Computed values

Calculations on SnCuAg(110) surface in F-43m, no. 216 (10.7 Å film) with r2SCAN meta-GGA yield a work function of 4.50 eV.
With HSE12s, we obtain for neutral germanium on the calcium site (GeCa) (8-fold site) in Ag3Ca4Ge in R-3m, no. 166 (32-atom cell) a density of states within about 0.4 eV of the Fermi level of 0.336 states/eV per atom.
Calculations on Cu7Ag in P4/mmm, no. 123 with GGA-PBEsol (remark: without LO-TO splitting) yield a top optical phonon of 253 cm⁻¹.
With r²SCAN-L, we obtain for La2SbTe3 in P4/nmm, no. 129 a density of states within about 0.4 eV of the Fermi level of 0.187 states/eV per atom.
Calculations on TaC in P6_3/mmc, no. 194 with r2SCAN meta-GGA yield a density of states within about 0.4 eV of the Fermi level of 0.350 states/eV per atom.
Calculations on neutral sodium on the rubidium site (NaRb) in ZrNaRb2OF5 in I4mm, no. 107 (30-atom cell, from the pure elements) with HSE06 hybrid DFT yield a defect formation energy of 0.54 eV.
With GGA-PBEsol, we obtain for CdAg2GeSeTe3(010) surface in Cm, no. 8 (4.4 Å film) a surface energy of 0.33 J/m².
With r2SCAN meta-GGA, we obtain for CoIr(10-11) surface in R-3m, no. 166 (9.1 Å film) (remark: doubtful: the cells may differ in a second way, such as a distortion that only some of them made, so their differences needn't come from the stated change) a net moment of 1.13 μB per atom.
With r²SCAN+rVV10, we obtain for Rh3MnTi4 in P4/mmm, no. 123 an energy of formation of -0.69 eV per atom.
Calculations on a (100)-oriented film of Sn4Ir (about 13 Å thick, with Pb for the outermost Sn) with r2SCAN meta-GGA yield a work function of 3.89 eV.
Calculations on InTi2Hf3(010) surface in Cmmm, no. 65 (6.6 Å film) with GGA-PBEsol yield a surface energy of 2.18 J/m².
With HSE06 hybrid DFT, we obtain for a (10-10)-oriented film of SnAs (about 10 Å thick, with P for the outermost As) a work function of 5.04 eV.
Calculations on neutral zirconium on the iridium site (ZrIr) (4-fold site) in PtIr3Zr2Si4 in P-4m2, no. 115 (40-atom cell) with GGA-PBEsol yield a density of states within about 0.4 eV of the Fermi level of 0.373 states/eV per atom.
Calculations on a (110)-oriented film of InFeTi2 (about 8 Å thick (on the ordered crystal's own axes), with Ga for the outermost In) with GGA-PBEsol yield a work function of 4.32 eV.
With GAM, we obtain for InPdSr(10-10) surface in P-62m, no. 189 (19.6 Å film) (remark: doubtful: it includes the strain energy of another functional's geometry) a surface energy of 0.61 J/m².
With WC, we obtain for W2TaTi(010) surface in Imm2, no. 44 (6.8 Å film) a work function of 4.77 eV.
With LAK, we obtain for a neutral silicon interstitial (Si_i) in Ga3SiCN3 in Pm, no. 6 (32-atom cell) a theoretical widest gap near the Fermi level of 1.132 eV and a theoretical gap between filled and empty levels of 1.132 eV.
With HSE06 hybrid DFT, we obtain for Al2In2AsSb3 in P-4m2, no. 115 a theoretical widest gap near the Fermi level of 0.815 eV and a theoretical gap between filled and empty levels of 0.815 eV.
Calculations on Sn4S3Se3Te2 in Pm, no. 6 with r²SCAN+rVV10 yield an energy of formation of -0.37 eV per atom.
With r²SCAN-L, we obtain for the (101) surface of RuAl8 in I4/mmm (14.2 Å film) a density of states within about 0.2 eV of the Fermi level of 0.435 states/eV per atom.
With HISS, we obtain for Ag5Pd2La4(001) surface in P2/m, no. 10 (8.9 Å film) a density of states within about 0.2 eV of the Fermi level of 0.622 states/eV per atom.
With GGA-PBEsol, we obtain for Ti4O5 in I4/m, no. 87 a density of states within about 0.2 eV of the Fermi level of 0.429 states/eV per atom.
With r²SCAN+rVV10+SOC, we obtain for alpha′-InAg3 a density of states within about 0.4 eV of the Fermi level of 0.301 states/eV per atom.
Calculations on O substituting for S in Cs3KS2 in P-4m2 (1 in 8) with HSE06 hybrid DFT yield a substitution energy of 0.84 eV.